{"formula": "InGa3Se4 (indium gallium selenide)", "sg": "P3m1", "xc": "PBE+D3(BJ)", "lattice parameter along the a axis [Å]": 3.829, "c [Å]": 16.20}
{"formula": "intermetallic FePt2Co", "sg": "P4/mmm", "case": "Mn on the Fe site, 1/8 substitution", "xc": "PBEsol", "lattice parameter along the a axis [Å]": 3.780, "c [Å]": 3.701, "average bond length at the dopant site (12 nearest neighbors) [Å]": 2.669, "atomic volume change ΔΩ/Ω_0 [%]": 0.149}